Within HSE06-D3(BJ)//r2SCAN+rVV10 with a CCSD(T) cluster correction, the etch step (*O)3SiF + HF(g) + H2O(g) → (*O)2SiF2 + *OH + H2O(g) (HF breaking the Si-O back bond, with H2O as the proton's relay) on α-cristobalite SiO2(101) with 4.9 NH2 per nm² (1.63 nm² cell) (remark: r2SCAN+rVV10 missed its lab check on barriers; a proton is already shared or passed in the adsorbed state; other bonds change too; the surface is metastable, as it has a lower form) is found to have an E(TS) − E(adsorbed reactants) of 1.42 eV.